First-principles data

- monoclinic AuOCl (P21/c): r²SCAN, of the electrons alone n_max − n_min 0.455, refractive index 2.585
- KNaRhH5 (Pmmm): r2SCAN meta-GGA D_calc 2.67 g/cm3, ΔE vs. competing phases 42 meV/atom, cohesion energy 2.72 eV/atom